Calculated properties

| crystal | symmetry | method | result |
|---|---|---|---|
| La₂O | R3̄m | DFT (r2SCAN) | hyperbolic bandwidth 0.00 eV; metric chroma (C*) 13; CIE L* 78; a* (+ red, − green) 1; b* 13; lowest plasma energy ħω_p over all polarisations 0.84 eV |
| Mn4Co5Ga | P4/mmm | DFT (r2SCAN) | hyperbolic bandwidth 0.00 eV; metric chroma (C*) 6; CIE L* 74; a* (+ red, − green) 0.00; b* -6; lowest plasma energy ħω_p over all polarisations 0.34 eV |
| Zr3Cu3Sn3H2 | P-62m | DFT (r2SCAN) | hyperbolic bandwidth 0.00 eV; metric chroma (C*) 2; CIE L* 76; a* (+ red, − green) -2; b* 0.0; lowest plasma energy ħω_p over all polarisations 2.85 eV |
| Hf₂CuGa₃ | Cm | DFT (r2SCAN) | hyperbolic bandwidth 0.00 eV; metric chroma (C*) 2; CIE L* 74; a* (+ red, − green) 2; b* -1; lowest plasma energy ħω_p over all polarisations 3.00 eV |
| cubic TaC | - | DFT (r2SCAN) | hyperbolic bandwidth 0.00 eV; metric chroma (C*) 29; CIE L* 82; a* (+ red, − green) -2; b* 29.2; lowest plasma energy ħω_p over all polarisations 8.44 eV |
| Fe₈Ir | R3̄ | DFT (r2SCAN) | hyperbolic bandwidth 0.00 eV; metric chroma (C*) 5; CIE L* 79; a* (+ red, − green) 1; b* 5; lowest plasma energy ħω_p over all polarisations 4.67 eV |
| TaVC | P3m1 | r²SCAN+rVV10 | hyperbolic bandwidth 0.00 eV; metric chroma (C*) 1; CIE L* 77; a* (+ red, − green) 0.00; b* 1; lowest plasma energy ħω_p over all polarisations 2.87 eV |
| CaCdSn | P-62m | DFT (r2SCAN) | hyperbolic bandwidth 0.00 eV; metric chroma (C*) 3; CIE L* 82; a* (+ red, − green) 1; b* 3; solar-weighted absorptance of a planar surface 43 % |
| La₂Y₂O | P4/mmm | DFT (r2SCAN) | hyperbolic bandwidth 0.00 eV; metric chroma (C*) 4; CIE L* 82.7; a* (+ red, − green) -1; b* 4; lowest plasma energy ħω_p over all polarisations 3.73 eV |
| TiTa₂Mo | F4̄3m | r²SCAN+rVV10 | hyperbolic bandwidth 0.00 eV; metric chroma (C*) 4; CIE L* 74; a* (+ red, − green) 3; b* -3; lowest plasma energy ħω_p over all polarisations 7.71 eV |
| YFe₂Si₂ | I4/mmm | r²SCAN+rVV10 | hyperbolic bandwidth 0.00 eV; metric chroma (C*) 7; CIE L* 73; a* (+ red, − green) 0.00; b* 7; lowest plasma energy ħω_p over all polarisations 3.48 eV |
| Hf3C2N | Immm | DFT (r2SCAN) | hyperbolic bandwidth 0.00 eV; metric chroma (C*) 5; CIE L* 57.5; a* (+ red, − green) 3; b* -4; lowest plasma energy ħω_p over all polarisations 5.60 eV |
| Nb2CrB2 | P4/mbm | DFT (r2SCAN) | hyperbolic bandwidth 0.00 eV; metric chroma (C*) 3; CIE L* 79; a* (+ red, − green) 0.00; b* 3; lowest plasma energy ħω_p over all polarisations 2.79 eV |
| Ca₇Bi₃O₂ | Cmmm | DFT (r2SCAN) | hyperbolic bandwidth 0.00 eV; metric chroma (C*) 4; CIE L* 64; a* (+ red, − green) -2; b* -3; lowest plasma energy ħω_p over all polarisations 0.81 eV |
| CaNi₅ | P6/mmm | r²SCAN+rVV10 | hyperbolic bandwidth 0.00 eV; metric chroma (C*) 5; CIE L* 82; a* (+ red, − green) 0.00; b* 5; lowest plasma energy ħω_p over all polarisations 4.28 eV |
| Ta₂Cr₂C₃ | C2/m | DFT (r2SCAN) | hyperbolic bandwidth 0.00 eV; metric chroma (C*) 4; CIE L* 76.9; a* (+ red, − green) 1; b* 4; lowest plasma energy ħω_p over all polarisations 1.85 eV |
| Cu₂Al₃ | P3̄m1 | DFT (r2SCAN) | hyperbolic bandwidth 0.00 eV; metric chroma (C*) 2; CIE L* 80.5; a* (+ red, − green) 1; b* -2; lowest plasma energy ħω_p over all polarisations 5.80 eV |
| ThPt₂Ge₂ | P4/nmm | DFT (r2SCAN) | hyperbolic bandwidth 0.00 eV; metric chroma (C*) 4; CIE L* 74; a* (+ red, − green) 4; b* -2; lowest plasma energy ħω_p over all polarisations 3.03 eV |
| Ti₆Ni₇ | R3̄m | DFT (r2SCAN) | hyperbolic bandwidth 0.00 eV; metric chroma (C*) 4; CIE L* 81; a* (+ red, − green) 4; b* 2; lowest plasma energy ħω_p over all polarisations 1.42 eV |
| Zr₄SiC₃ | Cmcm | DFT (r2SCAN) | hyperbolic bandwidth 0.00 eV; metric chroma (C*) 8; CIE L* 75.2; a* (+ red, − green) -1; b* 8; lowest plasma energy ħω_p over all polarisations 1.41 eV |
| SbTeSe₄ | P2/m | r²SCAN+rVV10 | hyperbolic bandwidth 0.00 eV; metric chroma (C*) 3; CIE L* 76; a* (+ red, − green) -3; b* -1; lowest plasma energy ħω_p over all polarisations 2.45 eV |
| Sb10Se3 | R-3m | DFT (r2SCAN) | hyperbolic bandwidth 0.00 eV; metric chroma (C*) 1; CIE L* 84; a* (+ red, − green) -1; b* -1; solar-weighted absorptance of a planar surface 40 % |
| ThCu₃ | Cmcm | DFT (r2SCAN) | hyperbolic bandwidth 0.00 eV; metric chroma (C*) 8; CIE L* 82; a* (+ red, − green) 0.00; b* 8; lowest plasma energy ħω_p over all polarisations 3.97 eV |
| CrGa₂ | P4/mmm | DFT (r2SCAN) | hyperbolic bandwidth 0.03 eV; metric chroma (C*) 6; CIE L* 75; a* (+ red, − green) 0.00; b* -6; lowest plasma energy ħω_p over all polarisations 2.71 eV |
| Ti2Sn | P63/mmc | r²SCAN+rVV10 | hyperbolic bandwidth 0.00 eV; metric chroma (C*) 7; CIE L* 77; a* (+ red, − green) -2; b* 6; lowest plasma energy ħω_p over all polarisations 1.30 eV |
| VCoSb | F-43m | DFT (r2SCAN) | hyperbolic bandwidth 0.00 eV; metric chroma (C*) 4; CIE L* 74.6; a* (+ red, − green) 1; b* -4; lowest plasma energy ħω_p over all polarisations 1.87 eV |
| Sc3VO | P4/mmm | DFT (r2SCAN) | hyperbolic bandwidth 0.00 eV; metric chroma (C*) 2; CIE L* 74; a* (+ red, − green) 2; b* 2; lowest plasma energy ħω_p over all polarisations 1.32 eV |
| Sc₂SbSe | Pmmn | DFT (r2SCAN) | hyperbolic bandwidth 0.00 eV; metric chroma (C*) 2; CIE L* 67; a* (+ red, − green) -1; b* -2; lowest plasma energy ħω_p over all polarisations 2.82 eV |
| Heusler ScAu₂Al | - | DFT (r2SCAN) | hyperbolic bandwidth 0.00 eV; metric chroma (C*) 16; CIE L* 80; a* (+ red, − green) 3; b* 16; lowest plasma energy ħω_p over all polarisations 6.25 eV |
| La₃ZnCl₃ | Pm3̄m | DFT (r2SCAN) | hyperbolic bandwidth 0.00 eV; metric chroma (C*) 12; CIE L* 67; a* (+ red, − green) -1; b* 11.5; solar-weighted absorptance of a planar surface 56 % |
| Sc₃Pt₂In₃ | Cmcm | DFT (r2SCAN) | hyperbolic bandwidth 0.00 eV; metric chroma (C*) 9; CIE L* 77; a* (+ red, − green) 1; b* 9; lowest plasma energy ħω_p over all polarisations 2.90 eV |
| Nd₄ZnTe₃ | Pm3̄m | r²SCAN+rVV10 | hyperbolic bandwidth 0.00 eV; metric chroma (C*) 3; CIE L* 60; a* (+ red, − green) 2; b* 1.7; lowest plasma energy ħω_p over all polarisations 2.61 eV |